Relaxed structures from a DFT study of an O vacancy holding one H in amorphous In-Ge oxide (In:Ge = 5:1)

They can include metastable forms and reference structures, such as a clean host or a free molecule. Learned potentials proposed many of the starting structures, and made any amorphous part.

A periodic cell (Ge10HIn50O94, charge +1), relaxed in r2SCAN:
155
Lattice="12.8137 0 0 0 12.8137 0 0 0 12.8137" pbc="T T T"
In 9.091 11.021 0.021
O 9.631 8.861 0.362
O 4.635 3.178 0.472
In 3.155 11.006 0.478
H 10.112 4.473 0.597
In 11.145 0.786 0.701
O 4.867 6.571 0.674
O 2.069 6.827 0.833
O 6.325 8.729 0.792
O 8.164 6.415 1.042
In 12.561 10.652 1.027
O 12.155 2.746 1.145
O 0.224 12.78 1.107
O 0.03 8.611 1.165
In 4.567 1.259 1.293
In 1.32 4.9 1.302
O 10.659 11.439 1.444
O 6.594 0.864 1.809
O 2.494 1.364 1.845
In 8.044 2.33 1.776
O 4.428 11.943 1.754
In 4.735 4.658 1.91
In 8.245 8.442 1.873
O 9.448 4.066 2.029
O 6.786 4.19 1.966
Ge 5.202 7.885 1.998
O 8.244 10.598 1.975
In 6.476 11.593 1.981
O 3.854 9.036 2.117
O 1.767 10.657 2.105
Ge 8.151 5.231 2.349
In 1.792 8.35 2.338
O 9.897 1.386 2.385
O 2.796 4.37 2.624
In 11.336 3.111 2.955
O 0.004 4.732 3.006
In 1.176 12.718 2.988
O 4.388 6.535 3.084
O 6.611 7.802 3.104
O 4.71 2.463 3.409
In 9.772 10.963 3.372
In 2.538 2.584 3.593
O 12.288 11.582 3.629
O 9.228 8.761 3.715
In 3.747 10.739 3.662
O 5.837 10.631 3.766
O 0.516 1.792 3.939
O 7.535 2.347 4.025
O 8.255 5.827 3.962
O 0.77 7.355 4.016
O 2.779 12.472 4.343
Ge -0.001 5.786 4.419
O 8.543 12.267 4.481
Ge 5.924 1.946 4.556
O 11.116 6.215 4.551
O 2.8 9.161 4.747
In 9.23 1.369 4.803
O 10.384 3.108 4.777
Ge 4.592 6.367 4.806
O 5.577 4.897 4.928
In 7.454 7.973 4.986
O 5.509 0.349 5.144
In 10.506 8.158 5.252
O 10.6 10.359 5.295
Ge 12.015 11.38 5.33
In 9.555 5.003 5.381
In 6.775 11.417 5.455
O 3.067 6.222 5.581
O 2.646 2.568 5.705
O 5.439 7.64 5.678
In 1.056 8.527 5.802
O 0.567 4.922 5.85
O 11.632 0.171 5.998
In 0.588 1.675 6.024
O 8.931 7.048 6.179
O 7.614 9.639 6.226
O 0.546 10.634 6.158
In 3.639 0.134 6.27
O 5.954 2.56 6.3
Ge 6.093 4.315 6.514
In 2.727 4.455 6.538
In 3.947 8.882 6.545
O 4.497 10.933 6.485
O 12.015 8.131 6.592
O 8.869 1.552 6.942
O 7.748 4.661 6.921
O 1.756 0.319 7.102
O 10.401 4.763 7.279
O 2.181 8.204 7.519
O 7.05 11.933 7.51
O 12.386 2.483 7.603
O 4.792 4.787 7.575
In 10.528 0.524 7.798
In 12.422 4.598 7.912
In 0.878 11.502 8.043
In 6.702 1.097 8.105
In 8.506 10.175 8.061
In 9.111 3.353 8.222
In 8.657 6.508 8.209
O 4.62 0.397 8.292
O 1.91 4.676 8.381
O 4.596 9.006 8.527
In 5.292 11.085 8.487
O 9.957 11.505 8.54
O 9.551 8.363 8.609
O 6.557 6.81 8.73
In 11.614 8.188 8.703
O 12.638 6.453 8.762
In 1.843 6.775 9.008
O 12.25 12.71 9.035
O 12.617 9.955 9.153
O 7.416 2.59 9.341
O 10.275 1.946 9.421
Ge 5.94 8.324 9.407
O 6.948 9.739 9.402
O 2.379 11.241 9.417
O 9.099 4.999 9.531
In 5.215 5.3 9.617
In 12.698 1.827 9.654
O 7.38 0.004 10.129
O 0.018 3.908 10.056
In 3.344 0.184 10.161
O 1.971 1.741 10.213
O 4.494 3.42 10.178
In 11.194 11.285 10.284
In 2.401 3.808 10.365
O 3.288 5.912 10.393
O 4.913 11.493 10.536
In 1.376 9.889 10.697
In 8.79 1.405 10.797
O 5.25 7.749 10.911
O 1.363 7.762 10.859
O 9.523 10.094 10.927
O 11.261 7.821 10.978
O 8.403 7.236 11.173
Ge 6.222 12.336 11.343
O 6.513 5.097 11.373
In 8.604 4.931 11.473
Ge 9.694 8.4 11.468
In 5.906 2.99 11.646
O 12.283 1.615 11.719
O 12.627 10.819 11.756
O 5.335 0.946 11.907
O 9.926 12.794 11.91
In 3.301 7.393 11.982
In 12.224 3.794 12.053
O 2.927 9.46 12.068
O 2.694 12.689 12.171
O 8.018 2.76 12.266
In 6.627 7.061 12.34
O 1.612 3.592 12.431
In 12.736 7.119 12.426
O 10.37 4.708 12.472
O 7.008 11.496 12.639
In 1.382 1.401 12.745

A periodic cell (Ge10HIn50O94, charge +1), relaxed in HSE06:
155
Lattice="12.8137 0 0 0 12.8137 0 0 0 12.8137" pbc="T T T"
In 9.095 11.038 0.029
O 9.594 8.874 0.374
In 3.11 11.048 0.441
O 4.643 3.166 0.514
H 10.044 4.441 0.518
In 11.156 0.805 0.683
O 4.859 6.569 0.691
O 2.07 6.802 0.824
O 6.299 8.718 0.82
In 12.547 10.655 1.02
O 12.189 2.793 1.139
O 8.118 6.456 1.083
O 0.001 8.601 1.107
O 0.216 12.795 1.125
In 4.564 1.246 1.317
In 1.31 4.879 1.288
O 10.661 11.433 1.463
In 8.004 2.335 1.745
O 4.423 11.905 1.712
O 6.577 0.856 1.816
O 2.511 1.348 1.857
In 4.724 4.658 1.913
In 8.22 8.47 1.891
O 9.417 4.104 1.959
O 6.777 4.192 1.976
Ge 5.196 7.865 2.022
O 1.74 10.628 2.048
O 8.239 10.62 1.977
In 6.465 11.592 1.964
O 3.825 8.976 2.183
O 9.875 1.446 2.282
Ge 8.129 5.245 2.348
In 1.745 8.341 2.264
O 2.784 4.348 2.599
In 11.237 3.222 2.853
O 12.806 4.765 2.996
In 1.21 12.7 2.997
O 4.463 6.486 3.108
O 6.597 7.863 3.141
O 4.7 2.448 3.449
In 9.766 10.96 3.374
In 2.541 2.592 3.608
O 12.349 11.571 3.64
O 9.223 8.77 3.723
In 3.774 10.668 3.653
O 5.854 10.687 3.773
O 0.613 1.724 3.984
O 7.514 2.323 4.011
O 8.263 5.817 3.959
O 0.785 7.385 4.002
O 2.821 12.384 4.328
Ge 0.005 5.82 4.404
O 11.123 6.246 4.536
O 8.588 12.29 4.489
Ge 5.918 1.949 4.585
O 10.348 3.145 4.682
In 9.221 1.406 4.792
Ge 4.638 6.353 4.831
O 2.839 9.177 4.837
O 5.603 4.885 4.968
In 7.464 8.007 5
O 5.524 0.358 5.191
In 10.516 8.171 5.247
O 10.634 10.356 5.254
Ge 12.051 11.369 5.325
In 9.574 5.029 5.375
In 6.809 11.445 5.46
O 3.108 6.213 5.578
O 2.642 2.619 5.717
O 5.467 7.628 5.709
O 0.577 4.994 5.845
In 1.083 8.514 5.818
O 11.696 0.132 6.042
In 0.651 1.645 6.051
O 8.937 7.062 6.171
O 7.646 9.673 6.223
O 0.543 10.602 6.187
In 3.661 0.026 6.258
O 5.997 2.562 6.321
Ge 6.114 4.31 6.546
In 2.72 4.481 6.543
O 4.561 10.9 6.526
O 12.024 8.135 6.579
In 3.972 8.863 6.589
O 8.959 1.565 6.9
O 7.762 4.685 6.926
O 1.801 0.259 7.085
O 10.439 4.703 7.231
O 2.202 8.153 7.526
O 7.068 11.962 7.519
O 12.456 2.486 7.605
O 4.816 4.777 7.602
In 10.538 0.503 7.792
In 12.438 4.593 7.897
In 0.854 11.494 8.05
In 6.653 1.099 8.128
In 8.512 10.175 8.067
In 9.137 3.343 8.187
In 8.603 6.531 8.186
O 4.613 0.369 8.299
O 1.923 4.695 8.386
In 5.334 11.089 8.51
O 9.543 8.358 8.587
O 4.594 9.023 8.567
O 9.946 11.506 8.554
In 11.598 8.17 8.685
O 12.626 6.445 8.756
O 6.535 6.827 8.771
In 1.824 6.766 9.025
O 12.245 12.704 9.045
O 12.588 9.932 9.159
O 7.451 2.584 9.276
O 10.273 1.931 9.409
Ge 5.925 8.337 9.447
O 6.951 9.737 9.395
O 2.322 11.221 9.442
O 9.094 5.02 9.464
In 5.197 5.3 9.631
In 12.695 1.824 9.659
O 0.025 3.9 10.049
In 3.294 0.158 10.13
O 1.975 1.744 10.126
O 7.337 0.044 10.152
O 4.493 3.432 10.211
In 2.397 3.789 10.349
In 11.191 11.264 10.275
O 3.29 5.927 10.398
O 4.901 11.519 10.542
In 1.337 9.866 10.711
In 8.785 1.406 10.78
O 1.35 7.752 10.864
O 5.252 7.784 10.958
O 11.235 7.811 10.99
O 9.532 10.091 10.95
O 8.395 7.236 11.201
In 8.58 4.937 11.386
O 6.506 5.105 11.373
Ge 6.198 12.357 11.369
Ge 9.684 8.401 11.493
O 12.299 1.639 11.728
In 5.876 2.995 11.684
O 12.61 10.826 11.756
O 9.912 -0.001 11.925
O 5.327 0.952 11.958
In 12.235 3.83 12.036
In 3.287 7.398 11.986
O 2.885 9.457 12.094
O 2.654 12.72 12.144
O 7.973 2.746 12.23
O 1.632 3.576 12.415
O 10.311 4.626 12.391
In 6.62 7.059 12.366
In 12.71 7.074 12.403
O 7.012 11.501 12.633
In 1.37 1.42 12.784

A periodic cell (Ge10HIn50O94, charge +1), relaxed in r2SCAN:
155
Lattice="12.8137 0 0 0 12.8137 0 0 0 12.8137" pbc="T T T"
In 9.038 11.064 0.023
O 9.624 8.899 0.332
In 3.085 10.993 0.449
O 4.802 6.545 0.682
O 1.942 6.692 0.745
In 11.142 0.703 0.778
O 4.441 3.267 0.763
O 6.332 8.67 0.754
O 8.298 6.35 0.865
In 12.496 10.564 1.007
O 12.772 8.517 1.079
O 0.208 12.684 1.111
O 12.19 2.583 1.183
In 1.606 4.721 1.343
In 4.458 1.234 1.402
O 10.619 11.39 1.466
In 8.072 2.226 1.848
In 8.232 8.39 1.812
O 4.369 11.878 1.759
O 2.404 1.325 1.903
O 6.822 4.174 1.863
O 8.183 10.576 1.949
O 9.498 3.946 1.961
Ge 5.163 7.838 1.955
In 6.405 11.531 2.043
O 3.813 8.996 2.1
O 1.69 10.565 2.073
Ge 8.256 5.159 2.179
In 1.75 8.292 2.19
O 6.412 0.834 2.378
In 4.824 4.511 2.399
O 9.912 1.278 2.478
O 12.785 4.788 2.761
In 11.311 3.135 2.911
O 2.779 4.364 2.963
O 6.597 7.675 3.03
In 1.123 12.635 3.015
O 4.286 6.566 3.119
O 4.668 2.445 3.441
In 9.705 10.943 3.385
In 2.495 2.476 3.708
O 9.206 8.772 3.661
In 3.737 10.651 3.688
O 12.228 11.536 3.667
O 8.333 5.845 3.75
O 5.832 10.467 3.8
O 0.814 7.371 3.925
O 0.502 1.709 4.009
O 7.625 2.4 4.011
Ge 6.032 1.644 4.237
Ge 0.008 5.801 4.201
O 2.745 12.385 4.348
O 11.133 6.218 4.435
O 8.496 12.248 4.51
O 5.487 4.881 4.75
In 9.295 1.342 4.79
O 10.454 3.111 4.768
Ge 4.543 6.41 4.841
O 2.827 9.13 4.849
In 7.397 8.073 4.894
O 5.446 0.168 4.995
In 9.509 4.993 5.219
In 10.509 8.133 5.208
O 10.551 10.305 5.329
Ge 11.962 11.334 5.37
In 6.724 11.376 5.52
O 0.615 4.878 5.575
O 5.437 7.662 5.683
O 2.664 2.444 5.806
O 3.106 6.198 5.757
In 1.056 8.47 5.791
O 11.592 0.131 6.043
O 5.965 2.353 6.032
O 8.876 7.067 6.015
In 0.561 1.596 6.088
Ge 6.158 4.079 6.214
O 7.604 9.636 6.246
O 0.471 10.554 6.2
In 3.639 0.122 6.271
In 2.93 4.332 6.608
O 7.778 4.6 6.567
O 12.029 7.938 6.571
In 3.919 8.862 6.64
O 4.527 10.907 6.566
O 8.898 1.547 6.888
O 1.733 0.225 7.106
O 10.363 4.86 7.165
O 4.965 4.543 7.43
In 12.437 4.711 7.417
O 12.427 2.602 7.608
O 2.096 8.182 7.574
O 7.043 11.949 7.605
In 10.445 0.49 7.837
In 8.629 6.582 8.014
In 6.631 1.131 8.111
In 9.105 3.391 8.079
In 8.489 10.152 8.088
In 0.835 11.463 8.077
O 4.566 0.405 8.264
O 1.863 4.623 8.303
O 9.591 8.36 8.507
O 4.518 8.969 8.616
In 5.292 11.058 8.575
O 9.952 11.467 8.555
O 6.542 6.73 8.666
In 11.648 8.113 8.697
O 7.137 2.972 8.809
O 12.564 6.255 8.814
In 1.837 6.685 9.009
O 12.233 12.771 9.04
O 12.56 9.935 9.154
O 10.195 1.998 9.337
In 5.989 4.692 9.348
O 8.75 5.059 9.347
Ge 5.876 8.192 9.405
O 6.902 9.621 9.358
O 2.357 11.211 9.457
In 12.686 1.94 9.632
H 12.634 4.918 9.856
In 3.282 0.2 10.139
O 1.987 1.839 10.108
O 7.368 0.562 10.244
O 0.073 4.05 10.261
In 11.177 11.342 10.304
O 4.653 3.438 10.36
In 2.561 3.832 10.434
O 3.13 5.85 10.452
O 5.036 11.739 10.558
In 1.324 9.829 10.701
O 1.232 7.726 10.822
O 5.229 7.725 10.949
O 11.163 7.759 10.919
O 9.461 10.151 10.905
In 9.065 1.713 11.091
O 8.373 7.304 11.133
O 6.769 4.984 11.424
In 8.892 5.23 11.394
Ge 9.661 8.473 11.434
Ge 6.259 12.692 11.426
O 12.302 1.666 11.665
O 10.021 3.607 11.74
O 12.578 10.775 11.75
In 3.275 7.306 11.947
O 10.008 12.788 11.92
O 5.165 1.06 12.149
In 5.837 3.145 12.076
O 2.847 9.381 12.106
O 2.586 12.665 12.131
In 12.054 3.839 12.246
In 6.561 6.935 12.329
In 12.659 6.989 12.38
O 1.619 3.524 12.479
O 7.694 2.222 12.605
O 7.04 11.793 12.707
In 1.302 1.381 12.775

A periodic cell (Ge10HIn50O94, charge +1), relaxed in HSE06:
155
Lattice="12.8137 0 0 0 12.8137 0 0 0 12.8137" pbc="T T T"
In 9.045 11.08 0.041
O 9.589 8.916 0.352
In 3.068 11.004 0.428
O 4.785 6.557 0.679
O 1.936 6.713 0.748
In 11.127 0.706 0.84
O 4.464 3.237 0.753
O 6.3 8.662 0.773
O 8.228 6.411 0.923
O 12.742 8.526 1.048
In 12.487 10.58 1.009
O 0.194 12.705 1.135
O 12.132 2.605 1.167
In 1.544 4.749 1.309
In 4.448 1.22 1.396
O 10.617 11.39 1.509
O 4.37 11.851 1.726
In 8.013 2.255 1.829
In 8.193 8.425 1.832
O 2.415 1.31 1.914
O 9.422 4.001 1.883
O 6.783 4.194 1.883
Ge 5.149 7.821 1.97
O 1.671 10.549 2.012
O 8.17 10.602 1.951
In 6.394 11.547 2.037
Ge 8.192 5.198 2.197
In 1.704 8.304 2.163
O 3.787 8.954 2.153
O 6.379 0.839 2.369
In 4.783 4.491 2.376
O 9.857 1.337 2.457
O 12.744 4.841 2.743
In 11.196 3.276 2.81
O 2.743 4.347 2.888
In 1.176 12.621 3.021
O 4.332 6.515 3.127
O 6.573 7.73 3.061
In 9.679 10.931 3.401
O 4.645 2.45 3.45
In 2.486 2.507 3.716
O 9.173 8.787 3.68
In 3.771 10.578 3.696
O 12.314 11.52 3.672
O 8.309 5.841 3.774
O 5.855 10.505 3.808
O 0.795 7.401 3.918
O 7.592 2.395 3.986
O 0.594 1.638 4.055
Ge 12.785 5.843 4.19
Ge 6.004 1.658 4.25
O 2.784 12.284 4.344
O 11.099 6.268 4.408
O 8.525 12.27 4.514
In 9.289 1.39 4.732
O 10.423 3.177 4.681
O 5.521 4.865 4.772
Ge 4.57 6.374 4.851
In 7.387 8.09 4.916
O 2.844 9.109 4.899
O 5.456 0.174 5.011
In 9.514 5.026 5.233
In 10.499 8.155 5.212
O 10.595 10.311 5.283
Ge 12.017 11.322 5.357
In 6.761 11.407 5.519
O 0.558 4.935 5.56
O 3.133 6.124 5.74
O 5.436 7.641 5.694
O 2.666 2.484 5.812
In 1.067 8.447 5.811
O 5.975 2.352 6.028
O 8.871 7.087 6.024
O 11.683 0.085 6.09
In 0.621 1.576 6.113
Ge 6.191 4.065 6.219
O 7.63 9.667 6.245
O 0.484 10.517 6.224
In 3.653 0.023 6.257
O 7.806 4.585 6.559
O 12.021 7.957 6.567
O 4.559 10.871 6.587
In 3.007 4.309 6.677
In 3.931 8.833 6.664
O 9.026 1.572 6.813
O 1.774 0.185 7.104
O 10.369 4.853 7.178
In 12.447 4.705 7.402
O 5.027 4.537 7.453
O 12.48 2.605 7.61
O 2.121 8.117 7.572
O 7.044 11.968 7.61
In 10.466 0.476 7.822
In 9.114 3.361 8.047
In 8.628 6.582 8.008
In 8.501 10.143 8.094
In 0.817 11.458 8.076
In 6.562 1.104 8.174
O 4.548 0.365 8.267
O 1.892 4.631 8.319
O 9.596 8.347 8.503
O 4.537 8.97 8.628
In 5.32 11.04 8.578
O 9.939 11.473 8.569
O 6.555 6.747 8.67
In 11.649 8.103 8.692
O 7.146 2.932 8.751
O 12.56 6.247 8.799
In 1.822 6.669 9.036
O 12.236 12.768 9.047
O 12.542 9.925 9.156
O 10.158 1.971 9.323
In 6.089 4.684 9.345
O 8.64 5.031 9.309
Ge 5.886 8.191 9.418
O 6.914 9.616 9.352
O 2.307 11.203 9.476
In 12.745 1.93 9.621
H 12.651 4.902 9.835
O 2.04 1.851 10.05
In 3.258 0.167 10.13
O 0.082 4.041 10.242
O 7.349 0.569 10.263
In 11.183 11.325 10.293
O 4.696 3.486 10.351
In 2.597 3.826 10.45
O 3.072 5.851 10.51
O 5.036 11.742 10.547
In 1.298 9.823 10.715
O 1.208 7.74 10.818
O 11.152 7.762 10.933
O 9.483 10.154 10.936
O 5.243 7.714 10.954
In 9.072 1.705 11.094
O 8.396 7.29 11.165
In 8.889 5.223 11.345
O 6.789 4.987 11.446
Ge 6.249 12.682 11.435
Ge 9.665 8.478 11.467
O 12.345 1.68 11.642
O 10.027 3.625 11.685
O 12.566 10.786 11.754
O 10.003 0.006 11.981
In 3.275 7.318 11.963
In 5.837 3.138 12.064
O 2.845 9.384 12.099
O 2.572 12.678 12.125
O 5.171 1.051 12.156
In 12.057 3.824 12.201
In 6.558 6.934 12.348
In 12.651 6.984 12.368
O 1.631 3.504 12.484
O 7.694 2.246 12.587
O 7.043 11.785 12.7
In 1.293 1.377 12.803

A periodic cell (Ge10HIn50O94, charge +1), relaxed in r2SCAN:
155
Lattice="12.8137 0 0 0 12.8137 0 0 0 12.8137" pbc="T T T"
In 9.056 10.96 0.07
O 9.686 8.817 0.541
In 3.163 10.895 0.542
O 4.447 3.287 0.649
O 1.771 6.746 0.732
In 11.082 0.639 0.833
O 4.843 6.498 0.808
O 6.362 8.66 0.833
O 8.223 6.341 0.979
O 12.006 2.572 1.118
O 0.194 12.713 1.098
In 12.604 10.652 1.298
In 4.5 1.305 1.361
In 1.465 4.767 1.383
O 10.618 11.352 1.527
O 0.141 8.659 1.589
O 4.425 11.986 1.708
O 2.41 1.415 1.787
In 8.042 2.264 1.823
In 8.189 8.328 1.922
O 9.442 3.972 2.001
O 6.787 4.177 1.961
Ge 5.157 7.886 2.004
O 3.856 9.104 1.996
O 8.147 10.536 1.964
In 6.424 11.582 2.079
In 4.783 4.623 2.236
O 1.865 10.827 2.239
O 6.431 0.878 2.34
Ge 8.202 5.168 2.306
O 9.837 1.256 2.473
In 2.003 8.149 2.538
In 11.234 3.121 2.902
O 2.793 4.411 2.884
O 12.768 4.71 2.908
In 1.183 12.789 2.992
O 6.507 7.589 3.133
O 3.997 6.806 3.175
O 4.673 2.476 3.36
In 9.613 10.936 3.405
O 12.299 11.69 3.622
In 2.557 2.515 3.687
In 3.687 10.862 3.682
O 9.082 8.745 3.757
O 5.761 10.512 3.791
O 8.363 5.852 3.875
O 0.514 1.824 3.957
O 7.622 2.416 4.013
O 0.842 7.186 4.075
Ge 6.02 1.683 4.215
Ge 0.009 5.653 4.426
O 2.795 12.654 4.361
O 8.427 12.253 4.517
O 5.439 5.011 4.648
O 11.142 6.149 4.575
O 2.725 9.181 4.625
In 9.237 1.333 4.846
O 10.431 3.057 4.788
Ge 4.41 6.468 4.857
O 5.462 0.203 4.982
In 7.345 7.966 5.021
In 10.43 8.096 5.193
O 10.598 10.326 5.184
Ge 11.941 11.432 5.296
In 9.537 4.943 5.362
In 6.68 11.368 5.542
O 5.322 7.709 5.717
In 0.969 8.582 5.688
O 2.666 2.476 5.792
O 0.577 4.731 5.82
O 2.998 6.247 5.814
O 11.481 0.173 6.044
In 0.511 1.683 6.027
O 5.878 2.416 5.953
Ge 6.106 4.138 6.108
O 0.469 10.675 6.121
O 8.87 7.042 6.174
O 7.613 9.631 6.245
In 3.644 0.288 6.313
O 11.956 8.163 6.494
In 3.848 9.014 6.544
O 4.487 11.004 6.49
In 2.781 4.358 6.622
O 7.732 4.556 6.566
O 8.778 1.503 6.965
O 1.689 0.33 7.114
O 4.864 4.566 7.265
O 10.414 4.712 7.262
O 2.02 8.478 7.437
O 7.023 11.941 7.625
O 12.46 2.508 7.66
In 10.336 0.393 7.906
In 12.419 4.604 7.962
In 0.86 11.483 8.01
In 6.66 1.164 8.126
In 9.005 3.382 8.172
In 8.649 6.618 8.216
In 8.4 10.048 8.183
O 4.592 0.446 8.302
O 1.992 4.685 8.486
O 0.008 6.502 8.634
In 11.739 8.194 8.579
O 4.328 9.113 8.588
In 5.307 11.015 8.565
O 9.69 8.358 8.656
O 9.894 11.361 8.67
O 6.612 6.701 8.753
In 2.096 6.85 8.762
O 6.991 3.057 8.907
O 12.192 12.636 9.061
In 5.59 4.86 9.239
O 6.727 9.416 9.23
O 12.67 9.949 9.219
O 4.118 6.594 9.319
O 2.445 11.322 9.339
O 10.099 1.913 9.371
O 9.032 5.055 9.445
Ge 5.486 7.99 9.354
In 12.805 1.744 9.59
O 12.806 3.849 10.094
In 3.423 0.224 10.212
O 7.358 0.503 10.23
O 4.409 3.545 10.334
O 2.018 1.763 10.383
In 11.24 11.19 10.38
In 2.312 3.877 10.496
In 1.605 9.958 10.616
O 5.069 11.639 10.575
O 1.543 7.774 10.652
In 9.013 1.592 11.122
O 5.237 7.982 11.135
O 9.634 9.95 11.057
O 8.507 7.21 11.269
O 11.345 7.491 11.332
O 6.657 5.037 11.398
H 2.842 5.492 11.414
Ge 6.259 12.635 11.421
In 8.77 5.081 11.451
O 12.313 1.362 11.621
Ge 9.83 8.291 11.684
In 5.765 3.14 11.884
O 9.945 3.488 11.853
In 3.35 7.238 11.867
O 12.664 10.246 11.935
O 10.002 12.672 11.941
O 5.077 1.033 11.997
In 11.987 3.436 11.992
O 2.5 12.393 12.057
In 6.592 6.982 12.337
O 2.702 9.271 12.272
In 0.249 7.978 12.424
O 1.315 3.576 12.528
O 7.599 2.237 12.56
In 1.357 1.253 12.675
O 7.076 11.818 12.728

A periodic cell (Ge10HIn50O94, charge +1), relaxed in HSE06:
155
Lattice="12.8137 0 0 0 12.8137 0 0 0 12.8137" pbc="T T T"
In 9.074 10.975 0.086
In 3.166 10.878 0.497
O 4.464 3.261 0.637
O 9.634 8.848 0.599
O 4.84 6.5 0.797
O 1.71 6.69 0.761
In 11.066 0.644 0.875
O 6.322 8.67 0.86
O 11.937 2.602 1.089
O 8.157 6.411 1.055
O 0.176 12.742 1.117
In 12.63 10.675 1.296
In 4.489 1.29 1.354
In 1.398 4.721 1.371
O 0.19 8.695 1.583
O 10.636 11.349 1.558
O 4.437 11.962 1.643
O 2.419 1.417 1.79
In 7.984 2.286 1.81
O 9.36 4.015 1.943
O 6.736 4.208 1.989
Ge 5.134 7.872 2.005
In 8.129 8.383 1.958
O 3.806 9.056 2.019
O 8.143 10.584 1.977
In 6.417 11.611 2.064
In 4.73 4.64 2.173
O 1.889 10.877 2.185
O 6.399 0.892 2.325
Ge 8.139 5.202 2.329
O 9.787 1.299 2.443
In 1.995 8.036 2.506
In 11.117 3.202 2.825
O 2.764 4.393 2.83
O 12.734 4.691 2.917
In 1.229 12.792 2.995
O 4.013 6.755 3.173
O 6.468 7.634 3.167
O 4.652 2.482 3.369
In 9.609 10.941 3.414
In 3.67 10.809 3.627
O 12.371 11.686 3.64
In 2.561 2.538 3.7
O 9.05 8.762 3.775
O 5.748 10.571 3.78
O 8.347 5.846 3.902
O 0.591 1.783 3.994
O 7.59 2.418 3.996
O 0.842 7.159 4.069
Ge 5.988 1.729 4.247
Ge 12.805 5.639 4.429
O 2.834 12.584 4.365
O 8.459 12.262 4.535
O 11.127 6.143 4.557
O 10.381 3.08 4.719
O 5.464 5.023 4.698
O 2.753 9.166 4.653
In 9.2 1.364 4.83
Ge 4.424 6.456 4.861
O 5.488 0.245 5.026
In 7.333 7.98 5.038
In 10.428 8.085 5.147
O 10.638 10.313 5.14
Ge 11.98 11.413 5.294
In 9.533 4.947 5.376
In 6.686 11.393 5.526
O 5.313 7.705 5.725
In 1.007 8.557 5.675
O 2.679 2.491 5.803
O 0.564 4.749 5.828
O 3.008 6.2 5.791
In 0.563 1.643 6.041
O 5.884 2.464 5.968
O 11.545 0.125 6.091
O 0.469 10.629 6.149
Ge 6.109 4.173 6.153
O 8.871 7.064 6.169
O 7.599 9.656 6.24
In 3.664 0.225 6.304
O 11.973 8.142 6.417
O 4.527 10.993 6.517
In 2.793 4.35 6.645
O 7.736 4.588 6.591
In 3.867 9.022 6.553
O 8.818 1.508 6.94
O 1.728 0.285 7.107
O 10.44 4.631 7.233
O 4.87 4.599 7.314
O 2.054 8.419 7.422
O 7.04 11.968 7.614
O 12.535 2.491 7.665
In 10.346 0.396 7.905
In 12.419 4.582 7.95
In 0.847 11.478 8.01
In 8.419 10.077 8.147
In 6.647 1.165 8.153
In 8.995 3.377 8.158
In 8.595 6.669 8.193
O 4.598 0.428 8.303
O 2.014 4.707 8.499
In 11.729 8.196 8.47
O 12.784 6.497 8.616
O 9.693 8.374 8.6
O 4.371 9.123 8.587
In 5.349 11.028 8.558
O 6.567 6.727 8.749
O 9.888 11.378 8.689
In 2.058 6.84 8.775
O 6.985 3.058 8.887
O 12.198 12.623 9.073
O 6.77 9.442 9.216
O 12.65 9.913 9.192
In 5.582 4.889 9.276
O 10.055 1.902 9.358
O 8.997 5.095 9.37
Ge 5.528 8.049 9.389
O 2.394 11.303 9.363
O 4.066 6.654 9.486
In 0.058 1.719 9.578
O 0.013 3.829 10.077
In 3.412 0.187 10.199
O 7.351 0.512 10.237
O 2.063 1.763 10.339
O 4.414 3.596 10.367
In 11.258 11.149 10.358
In 2.313 3.87 10.504
In 1.574 9.922 10.615
O 5.079 11.644 10.559
O 1.507 7.761 10.661
In 9.011 1.584 11.124
O 9.712 9.916 11.113
O 5.336 8.026 11.157
O 8.54 7.199 11.321
O 6.679 5.042 11.401
In 8.784 5.084 11.367
Ge 6.26 12.632 11.421
H 2.779 5.483 11.488
O 11.329 7.388 11.532
O 12.353 1.353 11.594
In 3.409 7.237 11.711
O 9.947 3.506 11.776
Ge 9.856 8.268 11.782
In 5.774 3.133 11.882
In 11.978 3.401 11.944
O 12.682 10.24 11.929
O 5.096 1.029 11.997
O 9.992 12.703 11.992
O 2.511 12.411 12.058
O 2.779 9.257 12.203
In 6.618 6.975 12.379
O 7.603 2.262 12.547
O 1.298 3.534 12.524
In 0.272 7.929 12.461
In 1.355 1.236 12.685
O 7.091 11.806 12.706
